[optB88-vdW] Pd5AlGe [P4/mmm]: DOS within ~0.2 eV of E_F = 0.323 states/eV per atom
[vdW-DF2] SrP [C2/m]: DOS within ~0.2 eV of E_F = 0.092 states/eV per atom
[HSE06 hybrid DFT] L21 TiCu2Al, uniaxial strain ∥ [110]: +3%, transverse dimensions constant: DOS within ~0.2 eV of E_F = 0.349 states/eV per atom, ⟨v_F⟩ = 6.249 10⁵ m/s, strain energy per atom = 8.969 meV per atom, uniaxial stress (+ tensile, − compressive) = 6.828 GPa
[PBEsol+SOC] CoCrF6 [R-3] (remark: not the ground state): DOS within ~0.2 eV of E_F = 1.437 states/eV per atom, largest on-site spin moment = 2.792 μ_B, magnitude of the largest atomic orbital magnetic moment = 0.192 μ_B
[DFT (PBEsol)] TiCu2Co2 [I4/mmm]: DOS within ~0.2 eV of E_F = 0.893 states/eV per atom, spin polarization P close to the Fermi level = -39.22 %, largest on-site spin moment = 1.587 μ_B
[rVV10] 1T-NbSe2, [11-20]–[0001] shear strain: +5.4%: DOS within ~0.2 eV of E_F = 0.648 states/eV per atom, ⟨v_F⟩ = 4.273 10⁵ m/s, strain energy per atom = 3.022 meV per atom, shear stress component = 0.777 GPa
[BEEF-vdW] CaMgRh2Ge2 [P-3m1]: DOS within ~0.2 eV of E_F = 0.571 states/eV per atom
[WC] MoAgZn2 [P4/mmm]: DOS within ~0.2 eV of E_F = 0.316 states/eV per atom, ⟨v_F⟩ = 7.455 10⁵ m/s
[DFT (PBEsol)] PdAgO2 [R-3m]: DOS within ~0.2 eV of E_F = 0.675 states/eV per atom, ⟨v_F⟩ = 2.734 10⁵ m/s, direction-averaged Drude plasma frequency = 3.927 eV, Drude ħω_p (ab-plane component) = 4.214 eV, Drude plasma frequency for light polarized along c = 3.280 eV, direction-averaged ρλ = 11.66 10⁻¹⁶ Ω m²
[r2SCAN meta-GGA] Nb2CuC [R-3m]: DOS within ~0.2 eV of E_F = 0.594 states/eV per atom, ⟨v_F⟩ = 3.940 10⁵ m/s
[DFT-LDA] TiRhCu2 [P4/mmm]: DOS within ~0.2 eV of E_F = 1.021 states/eV per atom, ⟨v_F⟩ = 2.197 10⁵ m/s
[DFT-LDA] Ti2GaO [R3m]: DOS within ~0.2 eV of E_F = 0.760 states/eV per atom, ⟨v_F⟩ = 1.802 10⁵ m/s
[HSE06 hybrid DFT] Cu2Zn3O5 [R3m]: DOS within ~0.2 eV of E_F = 0.281 states/eV per atom
[HSE06 hybrid DFT] Nb2ZnGa5 [Cmmm]: DOS within ~0.2 eV of E_F = 0.234 states/eV per atom
[HSE06 hybrid DFT] TaMoZnPt [Pmmm]: DOS within ~0.2 eV of E_F = 0.564 states/eV per atom, ⟨v_F⟩ = 4.670 10⁵ m/s
[WC] CoPdSi4 [R-3m]: DOS within ~0.2 eV of E_F = 0.178 states/eV per atom
[vdW-DF3-opt2] YTaGe [P4/nmm] (remark: doubtful: the average over energy may be far from the value at the Fermi level itself, and can even change the other way): DOS within ~0.2 eV of E_F = 0.988 states/eV per atom
[DFT (PBEsol)] Ga5PN2Sb2 [R3m]: DOS within ~0.2 eV of E_F = 0.292 states/eV per atom
[r2SCAN+SOC] Y4S [R-3m]: DOS within ~0.2 eV of E_F = 1.233 states/eV per atom
[DFT-LDA] LiTi2C [R3m]: DOS within ~0.2 eV of E_F = 0.860 states/eV per atom, ⟨v_F⟩ = 2.009 10⁵ m/s
[vdW-DF-C09] Y4Au3Li [P4/mmm], (001) biaxial strain, ε = -1.2%: DOS within ~0.2 eV of E_F = 0.687 states/eV per atom, strain energy per atom = 2.446 meV per atom, average in-plane normal stress (+ tensile, − compressive) = -1.378 GPa
[r2SCAN meta-GGA] TiTaMnNi [F-43m], +1% biaxial strain in the (001) plane: DOS within ~0.2 eV of E_F = 1.104 states/eV per atom, ⟨v_F⟩ = 2.793 10⁵ m/s, strain energy per atom = 2.290 meV per atom, average in-plane normal stress (+ tensile, − compressive) = 2.653 GPa
[HLE17] AgCuZn2 [P63/mmc]: DOS within ~0.2 eV of E_F = 0.325 states/eV per atom
[HSE06 hybrid DFT] Zr3CoNi2Ga3 [P-62m]: DOS within ~0.2 eV of E_F = 0.380 states/eV per atom
[vdW-DF-C09] CaAgLaGa [F-43m]: DOS within ~0.2 eV of E_F = 0.666 states/eV per atom, ⟨v_F⟩ = 4.362 10⁵ m/s
[r2SCAN meta-GGA] Zr3InN [Pmmm]: DOS within ~0.2 eV of E_F = 0.632 states/eV per atom, direction-averaged Drude plasma frequency = 3.392 eV, direction-averaged ρλ = 15.97 10⁻¹⁶ Ω m²
[HSE06 hybrid DFT] V3Mo2Rh [P4/mmm], on the lattice of Ta3Mo2Rh: DOS within ~0.2 eV of E_F = 0.507 states/eV per atom
[r2SCAN+rVV10] AlB2-type MgB2 [P6/mmm]: DOS within ~0.2 eV of E_F = 0.218 states/eV per atom, ⟨v_F⟩ = 8.746 10⁵ m/s
[WC] RuPtO4 [Cmmm], at 4 GPa: DOS within ~0.2 eV of E_F = 0.619 states/eV per atom
[HSE06 hybrid DFT] Hf2MoPd [P4/mmm]: DOS within ~0.2 eV of E_F = 0.519 states/eV per atom, ⟨v_F⟩ = 5.212 10⁵ m/s
[DFT (PBEsol)] In3AlNAs3 [Cm]: DOS within ~0.2 eV of E_F = 0.108 states/eV per atom
[DFT (PBEsol)] Sr3CdIn2 [P4/mmm]: DOS within ~0.2 eV of E_F = 0.629 states/eV per atom, arithmetic mean of the Voigt and Reuss shear moduli = 19.51 GPa, Young's modulus (Voigt–Reuss–Hill average) = 48.18 GPa, elastic stiffness coefficient c11 = 45.27 GPa, elastic stiffness coefficient c12 = 20.56 GPa, elastic stiffness coefficient c13 = 24.25 GPa